DFT results

crystal & case & functional & remark & result \\
\hline
perovskite-structured CaHfO3 & (111) film at 0% biaxial strain, space group P21/c, pseudocubic axes a ≤ b ≤ c & PBEsol on r²SCAN+rVV10 geometries & not checked against measurements & mean Born effective charge Z*_aa of Ca 2.37 e; average Born dynamical charge of Ca along b 2.46 e; mean Ca Born charge Z* parallel to the c axis 2.46 e; mean Born effective charge Z*_aa of Hf 5.56 e; average Born dynamical charge of Hf along b 5.62 e; mean Hf Born charge Z* parallel to the c axis 5.62 e \\
Mo (110), bare & inhibitor layer of butanoic acid (bound by nPrCOOH → C4H7O* + O* + ½ H2), 1.54 nm² cell, 0.7 molecules per nm² & r²SCAN+rVV10 & the first product reacted further & van der Waals footprint of the molecules as a fraction of the surface area 0.20; diameter of the largest opening between the molecules 9.5 Å; mean vertical distance from the surface to the molecules' topmost atoms 5.7 Å \\